* RhAs2 (space group P21/c), (001) surface, 5.6 Å film: MS2 work function Φ 4.8 eV
* ordered ScSBr0.5I0.5, neutral Sc-site vacancy (VSc) (next to 2 I and 4 S) in a sheet, simulation box of 36 atoms: PBEsol (remark: doubtful) work function Φ 6.2 eV
* tetragonal Sn4Ir(100) slab (space group #125), t_film = 9.5 Å: TASK work function Φ 4.1 eV
* monoclinic AgNiSr3(110) slab (space group #12), t_film = 12.0 Å: SCAN+rVV10 work function Φ 2.7 eV
* orthorhombic VWS4 (space group #51), free-standing 2D crystal, thickness of 2 layers: LDA work function Φ 6.2 eV
* GaCuIrV, (110) slab, thickness ≈ 10 Å, Au substituted for the outermost Cu: HSE06 (remark: doubtful: a missing or small moment may come from starting with too little spin, or none) work function Φ 5.2 eV
* HfTiBi (space group Pnma), (010) surface, 7.6 Å film: rev-vdW-DF2 work function Φ 3.8 eV
* orthorhombic AlCuNi(010) slab (space group #63), t_film = 5.9 Å: N12 work function Φ 4.3 eV
* tetragonal Zn2CuY3(101) slab (space group #123), t_film = 9.9 Å: r2SCAN+D3(BJ)-ATM work function Φ 3.4 eV
* orthorhombic InSr2As2(100) slab (space group #36), t_film = 6.5 Å: MVS work function Φ 3.2 eV
* trigonal Sn6Cu4AuCo(10-10) slab (space group #164), t_film = 10.6 Å: r2SCAN work function Φ 4.4 eV
* Sc2Pt5Zn (space group Pbam), (100) surface, 8.3 Å film: r2SCAN+SOC work function Φ 4.0 eV